{"formula": "hydrogen-passivated (2×1) reconstruction of the silicon (001) surface, outside the reaction site", "case": "reaction PH2C(CH3)3(g) → PHC(CH3)3* + H* (dissociative adsorption) at the two atoms of one dimer (bare Si and bare Si), 2.36 nm² simulation cell", "xc": "r2SCAN+rVV10", "TS distance between the P and Si atoms that become bonded [Å]": 2.27, "TS distance between the H and Si atoms that become bonded [Å]": 2.10, "R(P-H) in the transition-state geometry, bond broken [Å]": 1.56, "lower bound on the imaginary frequency of the transition state [cm-1]": 808}
{"formula": "otherwise H-covered 4H-SiC(000-1) with bilayer steps", "case": "reaction PH3(g) → PH2* + H* (dissociative adsorption; PH2 goes to the Si atom and H to the C atom) at an atom of a step's edge and a top atom bonded to it (bare Si and bare C), 2.62 nm² cell", "xc": "r2SCAN+rVV10", "TS distance between the P and Si atoms that become bonded [Å]": 2.35, "TS distance between the H and C atoms that become bonded [Å]": 1.82, "R(P-H) in the transition-state geometry, bond broken [Å]": 1.56, "lower bound on the imaginary frequency of the transition state [cm-1]": 1023}
{"formula": "clean Si0.5Ge0.5(001)-(2×1)", "case": "reaction PH3(g) → PH2* + H* (dissociative adsorption) at the two atoms of one dimer (bare Si and bare Si), 2.46 nm² simulation cell", "xc": "r2SCAN+rVV10", "remark": "one random arrangement of the alloy", "TS distance between the P and Si atoms that become bonded [Å]": 2.28, "TS distance between the H and Si atoms that become bonded [Å]": 2.04, "R(P-H) in the transition-state geometry, bond broken [Å]": 1.57, "lower bound on the imaginary frequency of the transition state [cm-1]": 907}